Simulation summary

When Cu2Fe2Ge4O13(001) (P21/m, monoclinic) (2 O termination above Ge, from the bulk band edges) is calculated with r²SCAN+U, the ionisation energy is 8.30 eV.

When double perovskite CaO6Sr2W(10-1) (P21/c, monoclinic) (O termination above O, from the bulk band edges) is calculated with HSE06, the ionisation energy is 6.78 eV.

We ran r2SCAN on ordered BeTe0.75Se0.25(001) (P-4m2, tetragonal) (half a plane of Be termination above Te, Be, Te, Be and Se, from the bulk band edges) and found that its ionisation energy is 5.22 eV.

We ran r²SCAN+U+rVV10 on Br9Cr2Cs3(10-10) (P63/mmc, hexagonal) (half a plane of Cs termination above Br) and found that its E_surf is 0.18 J/m^2.

We ran r2SCAN on the (100) surface of Ba3Ga4O9 (P-1) (ending in O over Ba, Ba, O and O) and found that its offset of occupied surface levels above the VB edge is 0.18 eV and its isotropic surface stress f (tensile positive) is 0.4 N/m.

We ran r²SCAN+rVV10 with HSE06 band edges on the V_Si defect in BaGeS4Si (P21/m, monoclinic) and found that its unpaired electron count at charge +2 is 0.00, its unpaired electron count at charge +1 is 1, its unpaired electron count at charge 0 is 0.00, its unpaired electron count at charge -2 is 0.00, its unpaired electron count at charge -3 is 1 and its unpaired electron count at charge -4 is 0.00.

When the H_i defect in Ag3PS4 (Pmn21, orthorhombic) is calculated with r²SCAN with HSE06 band edges, the E(+1/−1) - E_VBM is 1.40 eV and the E_CBM - E(+1/−1) is 0.85 eV.

We ran r2SCAN on CrCuS2(11-20) (R3m, rhombohedral) (CrCuS2 termination above CrCuS2) and found that its energy of the lowest unoccupied surface state below the CBM is 0.31 eV and its isotropic surface stress f (tensile positive) is 0.2 N/m.